Calculated properties

[DFT (PBEsol)] DyNi2Pb in Fm-3m: ΔE_f = -0.26 eV per atom
[SevenNet-0 (machine-learned potential)] Cd2TaN3 in C2/m: ΔE_f = -0.17 eV per atom
[HSE06 hybrid DFT] TiSn2S6 in P-31m (remark: doubtful: it includes the strain energy of another functional's geometry): ΔE_f = -0.68 eV per atom
[r2SCAN meta-GGA] Cr6SnPb in Pm-3: ΔE_f = 0.68 eV per atom
[vdW-DF2] Cu3NbSe4 in I-42m: ΔE_f = -0.44 eV per atom
[AM05] In3Al2NSb4 in C2 (remark: doubtful: it includes the strain energy of another functional's geometry): ΔE_f = -0.12 eV per atom
[SCAN] Ti2Si in I4/mcm (remark: doubtful: it includes the strain energy of another functional's geometry): ΔE_f = -0.71 eV per atom
[DFT (PBEsol)] KMn3O6 in C2/m: ΔE_f = -1.87 eV per atom
[r²SCAN+rVV10] CdClI in C2/m: ΔE_f = -1.17 eV per atom
[mBEEF] LaSc2ZnN in P4/mmm: ΔE_f = -0.83 eV per atom
[DFT-LDA] K3CuS2 in I41/amd (remark: doubtful: it includes the strain energy of another functional's geometry): ΔE_f = -1.05 eV per atom
[rMS-RPBEl] Sn2GeC5 in Imm2 (remark: doubtful: it includes the strain energy of another functional's geometry): ΔE_f = 1.03 eV per atom
[DFT-LDA] Ba2Ag2ZnO2Se2 in I4/mmm: ΔE_f = -1.63 eV per atom
[r2SCAN meta-GGA] KPbTa2O6 in Fm-3m: ΔE_f = -2.63 eV per atom
[PET-OMat-S (machine-learned potential)] La2PdNiBi2 in P-6m2: ΔE_f = -0.74 eV per atom
[WC] SrPbCu2As2 in P-3m1 (remark: doubtful: it includes the strain energy of another functional's geometry): ΔE_f = -0.41 eV per atom
[DFT (PBEsol)] HfCr3N2 in P4mm (remark: doubtful): ΔE_f = -0.75 eV per atom
[DFT-LDA] AgNaVF6 in F-43m: ΔE_f = -2.47 eV per atom
[SevenNet-l3i5 (machine-learned potential)] Al2SiO in I-42d: ΔE_f = -0.95 eV per atom
[HSE06 hybrid DFT] Ti3FePdNi3 in P4mm (remark: doubtful: it includes the strain energy of another functional's geometry): ΔE_f = -0.33 eV per atom
[r2SCAN meta-GGA] C3H6WN2O6 in P21/m (remark: doubtful: it includes the strain energy of another functional's geometry): ΔE_f = -0.60 eV per atom
[MS-PBEl] Sc2Te2Se in Immm: ΔE_f = -1.41 eV per atom
[vdW-DF3-opt1] Ba2Pt in R-3m: ΔE_f = -0.65 eV per atom
[PET-OMAD-S (machine-learned potential)] Pd2S3 in R-3: ΔE_f = -0.27 eV per atom
[OFR2] RuPb2 in P4/mmm: ΔE_f = 0.27 eV per atom
[DFT-LDA] GeSn2S4Se2 in C2/m (remark: doubtful: it includes the strain energy of another functional's geometry): ΔE_f = -0.41 eV per atom
[DFT-LDA] ordered ScSi0.25Ge0.75 in P-1, 50% unlike-species pairs, P-1 ordering (remark: doubtful: it includes the strain energy of another functional's geometry): ΔE_f = -0.93 eV per atom
[PET-OMat-S (machine-learned potential)] Lu3Pb7 in Cmmm: ΔE_f = -0.24 eV per atom
[HSE06 hybrid DFT] KInSe2 in I-42d: ΔE_f = -1.01 eV per atom
[r2SCAN meta-GGA] V2NiRh in Cmcm: ΔE_f = -0.26 eV per atom
[LAK] Co3BSn in Pm-3m: ΔE_f = 0.29 eV per atom
[BEEF-vdW] Ba2MnS4 in Fmmm (remark: not the ground state; doubtful: it includes the strain energy of another functional's geometry): ΔE_f = -1.50 eV per atom